When tri-alpha-PbO2-type Ta$_2$ZnO$_6$ is calculated with r2SCANh, of the electrons alone, at long wavelengths, the optical birefringence is 0.058 and the refractive index is 2.181.
We ran DFT-PBEsol on Sn4WO11 [P-1] and found that its mass density is 7.19 g cm⁻³ and its energy above the convex hull of competing phases is 29 meV atom⁻¹.
When W$_3$TiP$_4$ [No. 187] is calculated with DFT (r2SCAN), the enthalpy of formation is -0.67 eV per atom.
When CoGd$_6$Te$_2$ [No. 189] is calculated with DFT (r2SCAN), the shear modulus G is 25 GPa and the elastic modulus (E) is 64 GPa.
We ran DFT (r2SCAN) on K4Na12In4GeTe12 [I23] and found that its calculated energy band gap is 1.47 eV.
We ran DFT (r2SCAN) on MnMo$_2$B$_2$ [No. 127] and found that its mass density is 8.36 g cm⁻³, its energy above the convex hull of competing phases is -64 meV atom⁻¹, its E$_{coh}$ per atom is 5.86 eV per atom and its DOS at the Fermi level is 0.33 per eV per atom.
When Au$_3$Si$_2$ [No. 167] is calculated with DFT (r2SCAN), the mass density is 11.65 g cm⁻³, the E$_{coh}$ per atom is 3.77 eV per atom and the DOS at the Fermi level is 0.432 per eV per atom.
When Nb$_5$C$_4$N [No. 160] is calculated with DFT (r2SCAN), the enthalpy of formation is -0.74 eV per atom.
We ran DFT (r2SCAN) on W$_7$Sc$_8$Gd$_8$TeO$_{48}$ [No. 1] (remark: the magnetic order is undecided) and found that its largest local moment is 6.88 μ_B, its μ$_{0M}$ is 0.00 T and its energy of the lowest non-ferromagnetic order relative to the ferromagnetic state is 0.0 meV per magnetic atom.
When CoPTe [No. 198] is calculated with hybrid DFT (HSE06), the calculated energy band gap is 1.17 eV.
We ran hybrid DFT (HSE06) on BiAuNa$_4$ [No. 141] and found that its calculated energy band gap is 0.52 eV.
When the (0001) face of Rh$_3$Pt$_2$O$_6$ [No. 164] is calculated with r2SCAN+D4, the E$_{surf}$ is 0.26 J m⁻².